Calculations on Zr$_4$CaSe$_8$ (space group R$\bar{3}$m) with r2SCAN+rVV10 yield a bulk modulus B of 43 GPa.

Calculations on orthorhombic GeSe with HSE06+D3 yield a magnetic moment per atom of 0.00 Bohr magnetons per atom.

Calculations on the (100) surface of Y3AlN (space group Pm-3m) with r2SCAN yield a surface energy per unit area of 1.20 J m-2.

With r2SCAN, we obtain for PdTi$_5$ (space group Cmmm) a formation energy of -0.18 eV/atom.

Calculations on the (100) surface of Ti8CO4 (space group P-4m2) with r2SCAN yield a surface energy per unit area of 1.49 J m-2.

With HSE06, we obtain for Ba2InOsO6 (space group Fm-3m) a theoretical band gap of 2.41 eV.

With r2SCAN, we obtain for the (301) surface of LaZn11 (space group I41/amd) a surface energy per unit area of 1.21 J m-2.

Calculations on a (021) slab of Pd$_3$B (space group Pnma) with r2SCAN yield a workfunction of 4.76 eV.

Calculations on the (110) surface of CaCrO3 (space group Pnma) with HSE06, as a correction to r2SCAN yield an electron affinity (EA) from the HSE06 hybrid functional of 4.20 eV and an ionization energy I from DFT-HSE06 of 6.32 eV.

With r2SCAN, we obtain for PrBi7Zr6O24 (space group P1) a formation energy of -2.58 eV/atom.

Calculations on Ga$_2$Ag$_9$Sr (space group I4$_1$/amd) with r2SCAN yield a bulk modulus B of 81 GPa.

Calculations on D022 TaAl3 (space group I4/mmm) with r2SCAN yield a formation energy of -0.37 eV/atom. In the lab, TaAl3 (I4/mmm) shows a formation enthalpy of -95.3 kJ/mol (298 K, Knudsen effusion mass spectrometry).

Calculations on Sn$_3$SrTe$_4$ (space group P4/mmm) with r2SCAN+rVV10 yield a magnetic moment per atom of 0.00 Bohr magnetons per atom.

Calculations on Cr$_7$AlCa$_8$F$_{40}$ (space group P$\bar{1}$) with r2SCAN+U yield a theoretical band gap of 3.38 eV.

Calculations on Zr$_8$ZnN$_4$ (space group I4/m) with r2SCAN+rVV10 yield a calculated density of 6.76 g/cm3, an energy relative to competing phases of 77 meV atom⁻¹, an atomisation energy per atom of 6.58 eV/atom and a density of states at the Fermi energy of 0.60 per eV per atom.

Calculations on a (10$\bar{1}$0) slab of Ru$_3$Ni$_3$Ta$_2$ (space group P$\bar{6}$m2) with r2SCAN yield a surface energy per unit area of 2.54 J m-2.

Calculations on In$_{16}$Zn$_7$PbO$_{32}$ (space group P$\bar{4}$3m) with r2SCAN yield an average sound velocity v$_m$ of 3.22 km/s, a maximum speed of sound in any direction of 5.91 km/s, a min. single-crystal sound speed (all directions) of 2.58 km/s, a polycrystalline acoustic impedance of 39.6 MRayl and an amorphous limit of the lattice thermal conductivity at room temperature from the Cahill model of 1.00 W/(m K).

Calculations on Sn$_6$NiBa$_2$ (space group Amm2) with r2SCAN yield an average volume per atom of 30.3 Å^3/atom.

With r2SCAN+rVV10, we obtain for Na6Ge2Se7 (space group C2/c) a shear modulus of elasticity of 12 GPa and a Young modulus of 31 GPa.

With HSE06, we obtain for Bi2SbTe2 (space group C2/m) (remark: without spin-orbit coupling) a theoretical band gap of 0.12 eV.

With r2SCAN, we obtain for Fe$_4$MnGe (space group Cmmm) a formation energy of 0.01 eV/atom.

Calculations on Th$_2$Y (space group P$\bar{6}$m2) with r2SCAN yield a calculated density of 9.47 g/cm3, an energy relative to competing phases of 26 meV atom⁻¹, an atomisation energy per atom of 5.31 eV/atom and a density of states at the Fermi energy of 1.24 per eV per atom.

Calculations on La$_2$PbBr$_2$ (space group P$\bar{3}$m1) with r2SCAN+rVV10 yield a formation energy of -1.61 eV/atom.

Calculations on Bi$_3$Hf$_4$Te (space group P4mm) with r2SCAN+rVV10 yield a formation energy of -0.42 eV/atom.

With r2SCAN+rVV10, we obtain for a (11$\bar{2}$0) slab of ilmenite SnCdO$_3$ (space group R$\bar{3}$) an ionisation potential from a semi-local functional of 7.42 eV and an EA (semi-local DFT) of 5.63 eV.

Calculations on a (10$\bar{1}$1) slab of ZrHf (space group P$\bar{6}$m2) with the study of adsorption in HSE06+D4 (starting from r2SCAN's structures) (remark: on one of two sides that nearly tie) yield a H adsorption energy (HSE06+D4) of -1.32 eV.

Calculations on Mg8GaSn7As16 (space group I-4) with HSEsol yield an average volume per atom of 26.7 Å^3/atom.

With r2SCAN, we obtain for a (10$\bar{1}$2) slab of ScCuS$_2$ (space group P3m1) a surface energy per unit area of 0.55 J m-2.

Calculations on SnCd$_7$Cu$_{16}$Si$_8$Se$_{24}$S$_8$ (space group Cm) with HSEsol yield a magnetic moment per atom of 0.00 Bohr magnetons per atom.

With r2SCAN, we obtain for MoW$_{15}$B$_{16}$ (space group C2) a shear modulus of elasticity of 208 GPa and a Young modulus of 523 GPa.

Calculations on a (40$\bar{1}$) slab of Pd$_7$Ti$_3$ (space group C2/m) with r2SCAN yield a surface energy per unit area of 2.01 J m-2.

With r2SCAN+rVV10, we obtain for CaAl2Br8 (space group C2/m) a magnetic moment per atom of 0.00 Bohr magnetons per atom.